Compound & Space group & Theory & Remark & Enthalpy of formation [eV per atom] \\
\hline
rhombohedral Cl6 Pd1 Sr1 & R-3 & r2SCAN & - & -1.35 \\
tetragonal Ag1 Cu1 Se4 Si1 Zn1 & I-4 & PET-MAD-S 1.6+D3(BJ) (machine-learned potential) & - & -0.44 \\
tetragonal Ga2 Mn1 Se4 & I-42m & LDA & doubtful: it includes the strain energy of another functional's geometry & -0.39 \\
TaAgGe2 & P4/nmm & TM & - & -0.15 \\
CdSc2O4 & Fd-3m & LDA & - & -3.20 \\
Cu2CrInO4 & C2/m & AM05 & not the ground state; doubtful: it includes the strain energy of another functional's geometry & -1.21 \\
trigonal Hf2 N5 Nb2 V1 & P3m1 & r2SCAN & - & -1.33 \\
orthorhombic Ga5 P2 Sb3 & Imm2 & PBEsol & - & -0.19 \\